Formula & Space group & Case & Functional & Remark & Result \\
\hline
RhPd$_4$Pt$_4$ & Cm & - & PET-OMat-S (machine-learned potential) & - & energy of formation 0.0 eV/atom \\
TiNbGe$_2$Si$_2$ & C2 & - & MACE-MPA-0 (machine-learned potential) & - & energy of formation -0.5 eV/atom \\
Hf$_3$VTe$_8$ & R$\bar{3}$m & 2D form, 1 layer thick & rev-vdW-DF2 & doubtful & cleavage energy 0.3 J/m2 \\
Fe2Ni3 & C2/m & - & r²SCAN+rVV10 & - & energy of formation -0.1 eV/atom \\